Computed values

cubic MoBaO3, Te on the Mo site, 12.5% Te-doped; r²SCAN (remark: doubtful: the cell's symmetry or starting geometry may have kept it from a lower structure); unit-cell edge length a 4.074 Å; ⟨dNN⟩ (dopant site, 6-fold coordination) 2.097 Å; change in average atomic volume 2.623 %
La3Sn4Bi (space group I4/mcm), Mg substituting for Sn, 1 in 16; HSE06; ΔE_sub 0.14 eV
CsRbHOCl (space group Cm), (010) surface, 8.6 Å film; HSE06; conduction band minimum below the vacuum level 0.78 eV
tetragonal CoIr2Mn (space group I-4m2); MACE-MPA-0 (machine-learned potential); bulk modulus 253 GPa
tetragonal CoEuGe3(100) surface (space group I4mm), film thickness 4.2 Å; HSE06; computed band gap Eg 0.00 eV
orthorhombic Pd3Te2(110) surface (space group Cmcm), film thickness 14.8 Å; LDA (remark: doubtful: it includes the strain energy of another functional's geometry); surface energy per unit area 1.03 J m-2
triclinic BiIn8As9 (space group P1), short dopant–dopant distance; HSE06 (remark: doubtful: it includes the strain energy of another functional's geometry); pairwise interaction energy ΔE_int (positive = repulsive) -0.009 eV
orthorhombic SnZrHf4N8 (space group Amm2); mTASK; CBM effective mass 0.49 m_0
Si3CGe2 (space group P3m1), (11-20) surface, 7.3 Å film; r²SCAN; surface energy per unit area 0.79 J m-2
GeO (space group Pmn21), sheet, 2 layers; TASK; conduction band minimum below the vacuum level 2.71 eV
triclinic AsTeS2 (space group P1), I on the S site (site 1 of 4), 12.5% I-doped; rVV10; computed ε(lowest unoccupied) − ε(highest occupied) 0.000 eV
BeHg6Te7 (space group R3), neutral Te vacancy (site 1 of 3), 28-atom cell, from the pure elements; HSE06 (remark: doubtful: it includes the strain energy of another functional's geometry); energy of formation 1.34 eV